| crystal | symmetry | method | interband imaginary permittivity ε″ at 3 eV | interband imaginary permittivity ε″ at 5 eV |
|---|---|---|---|---|
| AgNiTe4 | P2/m | r2SCAN+rVV10 | 9.1 | 4.5 |